- Fr<sub>6</sub>Se<sub>2</sub>IBr in P-6m2: r²SCAN calculated energy gap 1.74 eV
- Cd<sub>8</sub>S<sub>6</sub>SeTe in R3m, uniaxial [0001] strain of +2%: Stillinger-Weber (force field) lowest ω<sub>opt</sub>(Γ) (< 0 if imaginary) 28.90 cm⁻¹
- chalcopyrite CuGaTe<sub>2</sub>: PET-OMAD-S (machine-learned potential) Hill-averaged shear modulus G<sub>H</sub> 22.42 GPa, E<sub>VRH</sub> 58.98 GPa, elastic stiffness c11 71.38 GPa, elastic stiffness c12 44.30 GPa, elastic stiffness c13 43.95 GPa, elastic stiffness c33 71.36 GPa; vs measured: Young's modulus = 60.4 GPa (chalcopyrite, ultrasound)
- Al<sub>4</sub>PAs<sub>3</sub> in Amm2: WC average volume per atom 22.3 A^3/atom
- HfTiNiSi<sub>3</sub> in Amm2: HSE near-Fermi-level density of states (DOS, window half-width ≈ 0.2 eV) 0.497 states/eV per atom
- InAl3P3As in Amm2, at 0.5 GPa: GGA-PBEsol (remark: without LO-TO splitting) maximum zone-center phonon frequency (no LO-TO splitting) 417 cm⁻¹
- Cs<sub>2</sub>SrCdCl<sub>6</sub> in Fm-3m: DFT-LDA formation energy -2.09 eV per atom
- Sc8Zr2ZnHg in I4/mmm, +1% uniaxial strain along [110]: HSE12s near-Fermi-level density of states (DOS, window half-width ≈ 0.4 eV) 1.025 states/eV per atom, strain energy E<sub>s</sub> 0.582 meV per atom, uniaxial stress σ (positive in tension) 0.848 GPa